GGA-PBEsol predicts that a (001) slab of orthorhombic TiNiSi (film thickness 10.4 Å) has a density of states within about 0.2 eV of the Fermi level of 0.826 states/eV per atom.
r²SCAN predicts that a (100) slab of ordered Zr<sub>0.2</sub>Ti<sub>0.8</sub>N in C2/m (film thickness 8.8 Å) has a density of states within about 0.2 eV of the Fermi level of 0.395 states/eV per atom.
GGA-PBE gives a (101) slab of Sr-122 (SrFe<sub>2</sub>As<sub>2</sub>) in I4/mmm (film thickness 7.5 Å) (remark: doubtful) a density of states within about 0.2 eV of the Fermi level of 0.867 states/eV per atom.
WC predicts that a (010) slab of RhPtO<sub>4</sub> in Cmmm (film thickness 9.6 Å) has a density of states within about 0.2 eV of the Fermi level of 0.583 states/eV per atom.
r²SCAN gives lutetium nickel borocarbide (LuNi<sub>2</sub>B<sub>2</sub>C) in I4/mmm a density of states within about 0.2 eV of the Fermi level of 0.473 states/eV per atom.
r²SCAN+rVV10 predicts that Y<sub>2</sub>Pd<sub>2</sub>Pb in P4/mbm (remark: doubtful) has a density of states within about 0.2 eV of the Fermi level of 0.503 states/eV per atom.
rev-vdW-DF2 gives a 2D form of germanium carbide (GeC) in Imm2 (2 ML) (remark: doubtful) a density of states within about 0.2 eV of the Fermi level of 0.303 states/eV per atom.
revPBE gives a (001) slab of PdAu<sub>4</sub> in C2/m (film thickness 18.0 Å) a density of states within about 0.2 eV of the Fermi level of 0.333 states/eV per atom.
GGA-PBEsol gives AuCuSn<sub>2</sub> in P-3m1 a density of states within about 0.2 eV of the Fermi level of 0.337 states/eV per atom and a mean Fermi velocity of 11.03 10⁵ m/s.
revPBE gives a (001) slab of tetragonal tungsten disilicide (film thickness 7.8 Å) a density of states within about 0.2 eV of the Fermi level of 0.596 states/eV per atom.
GGA-PBE gives a (111)-oriented film of palladium (Pd) (~13 Å thick, outermost Pd replaced by Pt) a density of states within about 0.2 eV of the Fermi level of 2.144 states/eV per atom.
GGA-PBEsol gives a (010) slab of ordered NbAs<sub>0.5</sub>P<sub>0.5</sub> in Imm2 (film thickness 6.9 Å) a density of states within about 0.2 eV of the Fermi level of 0.595 states/eV per atom.
rev-vdW-DF2 gives a (001) slab of PtGe<sub>4</sub> in P4/nbm (film thickness 9.7 Å) a density of states within about 0.2 eV of the Fermi level of 0.324 states/eV per atom.
rev-vdW-DF2 gives a (010) slab of ordered Hf<sub>0.5</sub>Ti<sub>0.5</sub>N in Pmmn (film thickness 8.8 Å) a density of states within about 0.2 eV of the Fermi level of 0.430 states/eV per atom.
DFT-LDA predicts that a (110) slab of WMoN in I4<sub>1</sub>md (film thickness 7.5 Å) has a density of states within about 0.2 eV of the Fermi level of 0.623 states/eV per atom.
r²SCAN+SOC predicts that a (0001) slab of Li<sub>2</sub>AuP in P6<sub>3</sub>/mmc (film thickness 15.6 Å) has a density of states within about 0.2 eV of the Fermi level of 0.074 states/eV per atom.
GGA-PBEsol gives the (100) surface of Si3CGe2 in Imm2 (7.2 Å film) (remark: doubtful) a density of states within about 0.2 eV of the Fermi level of 0.148 states/eV per atom.
GGA-PBEsol gives B2 AuMg a density of states within about 0.2 eV of the Fermi level of 0.271 states/eV per atom and a mean Fermi velocity of 13.05 10⁵ m/s.
GGA-PBE predicts that a (010) slab of CoCuSi<sub>2</sub> in Pmn2<sub>1</sub> (film thickness 5.2 Å) has a density of states within about 0.2 eV of the Fermi level of 0.786 states/eV per atom.
DFT-LDA gives a (100) slab of NbSiAs in P4/nmm (film thickness 8.7 Å) a density of states within about 0.2 eV of the Fermi level of 0.497 states/eV per atom.
DFT-LDA gives a sheet of MoTe2 in P21/m (2 layers) a density of states within about 0.2 eV of the Fermi level of 0.305 states/eV per atom.
GGA-PBE gives a (110) slab of ordered W<sub>0.5</sub>Mo<sub>0.5</sub>Ge<sub>0.5</sub>Si<sub>1.5</sub> in P4mm (film thickness 9.1 Å) a density of states within about 0.2 eV of the Fermi level of 0.490 states/eV per atom.
WC predicts that the (010) face of Sr2PdZnSi6 in Cm (8.8 Å thick layer) (remark: doubtful) has a density of states within about 0.2 eV of the Fermi level of 0.307 states/eV per atom.
rSCAN predicts that Cu<sub>3</sub>Sn in P6<sub>3</sub>/mmc has a density of states within about 0.2 eV of the Fermi level of 0.247 states/eV per atom.